Computed values

transition-state theory on RPBE//r2SCAN+rVV10 predicts that the reaction O-Ta(NtBu)(NEt2)2* + H2O → O-Ta(NtBu)(NEt2)(OH)* + HNEt2 (co-reactant's ligand exchange; following O-H* + Ta(NtBu)(NEt2)3 → O-Ta(NtBu)(NEt2)2* + HNEt2; the grafted Ta is bonded to two O of the surface) on amorphous InGaZnO4 with 6.9 OH groups per square nanometer (lateral cell area of 1.16 nm²) (remark: r2SCAN+rVV10 missed its lab check on barriers; a higher saddle may lie on the way; one patch of a glass that a learned potential made; the reference surface relaxed to a lower form) has a lg(k/s⁻¹), adsorbed state → TS, at 400 °C of 7.8.
r2SCAN+SOC + Boltzmann transport with a constant relaxation time gives Zr5AgPb3 (space group P63/mcm) (r²SCAN geometry) (remark: the same calculation in r2SCAN missed its lab check on Hall coefficients for a constant mean free path; the mean Hall coefficient's sign depends on the scattering that is assumed; so anisotropic that a polycrystal's value can lie far from the mean) a weak-field ordinary Hall coefficient at 295 K with the magnetic field along the a axis of -5.39 ×10⁻¹⁰ m³/C, a low-field ordinary R_H (295 K, H ∥ c) of 6.69 ×10⁻¹⁰ m³/C and an ordinary Hall effect (OHE) coefficient averaged over orientations at 295 K (weak field, negative for electrons) of -1.36 ×10⁻¹⁰ m³/C.